First-principles data

RhCo<sub>2</sub> (Immm), (001) face, 7.7 Å thick layer
functional: GGA-PBEsol
work function: 4.52 eV

RhNiAs (P4/nmm), (100) face, 7.1 Å thick layer
functional: GGA-PBE
work function: 4.80 eV

Sn2SSe (R-3m), (11-20) surface, 6.2 Å film
functional: GGA-PBE
work function: 4.28 eV

rocksalt InN (Fm-3m), (001) face, 11.6 Å thick layer
functional: GGA-PBE
work function: 4.25 eV

Mo, (001) face, 6.3 Å thick layer
functional: r2SCAN meta-GGA
work function: 3.79 eV
lab value: work function = 4.4 eV (single crystal, (001) face)

PdNi (C2/m), (100) face, 4.3 Å thick layer
functional: GGA-PBEsol
work function: 5.21 eV

FeB-type HfSi (Pnma), (100) surface, 13.8 Å film
functional: r2SCAN meta-GGA
work function: 2.68 eV

H<sub>2</sub>CdO<sub>2</sub>, substitutional P impurity at the O site in a sheet, x_P = 7.14%
functional: RPBE
remark: doubtful
work function: 2.99 eV

Janus PtSSe (P3m1), sheet, 3 layers
functional: DFT-LDA
remark: doubtful
work function: 4.72 eV

Co<sub>3</sub>Ag (I4/mmm), (100) face, 3.7 Å thick layer
functional: PW91
work function: 4.12 eV

SrGe2 (P-3m1), (11-20) surface, 6.2 Å film
functional: RPBE+D3
remark: doubtful: the cell may not be fully relaxed
work function: 3.36 eV

HfRu, (110)-oriented film, thickness ~11 Å, Li replacing the outermost Hf atoms
functional: GGA-PBEsol
work function: 3.94 eV